We ran r²SCAN on RhGa2 (Pnma) and found that its Rh 4d orbital occupancy per atom is 8.4, its centre of gravity of the occupied Rh 4d states with respect to the Fermi energy is -2.85 eV, its Ga 4s orbital occupancy per atom is 1.0, its centre of gravity of the occupied Ga 4s states with respect to the Fermi energy is -6.82 eV, its Ga 4p orbital occupancy per atom is 2.0 and its centre of gravity of the occupied Ga 4p states with respect to the Fermi energy is -4.15 eV.

We ran r²SCAN on Y2PtGa2 (C2/m) and found that its Ga 4p orbital occupancy per atom is 2.4 and its centre of gravity of the occupied Ga 4p states with respect to the Fermi energy is -2.21 eV.